At the PBE0-D3(BJ)//ωB97X-D3(BJ) level, the reactant complex of the gas-phase abstraction Pt(CH3)2(cod) + Cl → Pt(CH2)(CH3)(cod) + HCl (doublet; cod: 1,5-cyclooctadiene) (remark: not checked against measurements) shows an enthalpy relative to the separated reactants at 298 K of -140.3 kJ/mol.
At the ωB97M-V//ωB97X-D3(BJ) level, the product complex of the gas-phase silylation Cu(acac)2 + Si2H6 → Cu(SiH3)(acac) + SiH3OC(CH3)(CHC(CH3)(O)) (doublet; acac: acetylacetonate) (remark: not checked against measurements) shows an enthalpy relative to the separated reactants at 298 K of 11.8 kJ/mol.
According to r2SCAN-D4//ωB97X-D3(BJ), the reactant complex of the gas-phase abstraction Ru(PhEt)(chd) + CH3 → Ru(cyclo[C(CHCH3)CHCHCHCHCH])(chd) + CH4 (doublet; PhEt: ethylbenzene, chd: 1,3-cyclohexadiene) (remark: not checked against measurements) has an enthalpy relative to the separated reactants at 298 K of -0.6 kJ/mol.
According to PBE0-D3(BJ)//ωB97X-D3(BJ), the prereaction complex for the ligand exchange GaF3(g) + SiH3N(CH3)2(g) → Ga(N(CH3)2)F2(g) + SiH3F(g) (singlet) (remark: not checked against measurements) has an enthalpy relative to the separated reactants at 298 K of -152.8 kJ/mol.
At the r2SCAN-D4//ωB97X-D3(BJ) level, the reactant complex of the gas-phase reaction MoCl5 + cyclo[NHSiH2NHSiH2] → Mo(cyclo[NSiH2NHSiH2])Cl4 + HCl (doublet; second reactant: a molecular model of a silazane ring of two Si; surface modeled: silicon nitride) (remark: not checked against measurements; a structure keeps a stray imaginary mode) shows an enthalpy relative to the separated reactants at 298 K of -82.7 kJ/mol.
According to PW6B95-D3(BJ)//ωB97X-D3(BJ), the reactant complex of the gas-phase ligand exchange Ir(MeCp)(cod) + AlH3 → IrH(cod) + AlH2(MeCp) (singlet; cod: 1,5-cyclooctadiene) (remark: not checked against measurements) has an enthalpy relative to the separated reactants at 298 K of -77.3 kJ/mol.
At the ωB97M-V//ωB97X-D3(BJ) level, the reactant complex of the gas-phase ligand exchange RhCp(CO)2 + AlH3 → RhH(CO)2 + AlH2Cp (singlet) (remark: not checked against measurements) shows an enthalpy relative to the separated reactants at 298 K of -69.2 kJ/mol.
At the PW6B95-D3(BJ)//ωB97X-D3(BJ) level, the product complex of the gas-phase reaction Hf(CH3)2Cp2 + SiCl(OSiH3)3 → Hf(CH3)Cp2Cl + Si(CH3)(OSiH3)3 (singlet; second reactant: a molecular model of a chloride; surface modeled: silica) (remark: not checked against measurements) shows an enthalpy relative to the separated reactants at 298 K of -152.1 kJ/mol.
At the PBE0-D3(BJ)//ωB97X-D3(BJ) level, the precursor complex in the gas-phase ligand metathesis of ZnCl2 with Al(C2H5)3 giving Zn(C2H5)Cl and Al(C2H5)2Cl (singlet) (remark: not checked against measurements) shows an enthalpy relative to the separated reactants at 298 K of -67.5 kJ/mol.
According to PW6B95-D3(BJ)//ωB97X-D3(BJ), the reactant complex of the gas-phase abstraction SiH(CH3)3 + O → Si(CH3)3 + OH (triplet) (remark: not checked against measurements) has an enthalpy relative to the separated reactants at 298 K of -9.4 kJ/mol.
At the ωB97M-V//ωB97X-D3(BJ) level, the reactant complex of the gas-phase reaction Mo(cyclo[CH2CHCHCHCHCHCH])(CO)2 + Si(NH2)4 → MoH(cyclo[CH2CHCHCHCHCHCH])(NHSi(NH2)3)(CO)2 (singlet; second reactant: a molecular model of an amino group; surface modeled: silicon nitride) (remark: not checked against measurements) shows an enthalpy relative to the separated reactants at 298 K of -125.6 kJ/mol.
At the PW6B95-D3(BJ)//ωB97X-D3(BJ) level, the MoOCl4···H2O reactant complex on the gas-phase addition pathway to Mo(OH)2Cl4 (singlet) (remark: not checked against measurements) shows an enthalpy relative to the separated reactants at 298 K of -52.0 kJ/mol.